Computed values

one iron atom on an unsupported 1T-TiS2 monolayer with two sulfur vacancies, one on each side, at the closest possible distance was studied in r2SCAN+rVV10 (remark: not checked against measurements; the empty opening is metastable; a trap on the path costs more to leave), where its energy barrier for passing through the monolayer from the landing site equals 1.16 eV.